Computed values

Compound, Symmetry, Method, Result
Mg3N4SiSr, "I4_1/a, tetragonal", r2SCAN, C16 -8.0 GPa
Au7Ca3Si4, "C2/m, monoclinic", r2SCAN, interband ε_2 averaged over 800–2500 nm 28
AgAsRb2S4, "P-1, triclinic", r²SCAN+rVV10, energy offset between the first and second valence bands 0.02 eV
Cu3Zn4, "P6_3/m, hexagonal", r2SCAN, atomic volume 12.7 Å^3/atom
AlCuLa, "Pnma, orthorhombic", r2SCAN, C44 38.2 GPa; C55 37.3 GPa; C66 34.1 GPa
AlCuTa, "Amm2, orthorhombic", r2SCAN, reflectance (λ = 450 nm) 49 %; reflectance (λ = 550 nm) 54 %; reflectance (λ = 633 nm) 58 %; reflectance (λ = 650 nm) 59 %
CsNbSe3, Cmc21, r²SCAN + spin-orbit coupling, valence-band spin splitting 0.00 meV; spin-orbit-induced spin splitting in the conduction band 15 meV; conduction-band spin-splitting constant α 0.11 eV Å
AgAl2Sc2, "P4/mbm, tetragonal", r2SCAN, d_NN(Al–Al) 2.60 Å; shortest Ag–Al distance 2.61 Å; shortest Sc–Al distance 2.87 Å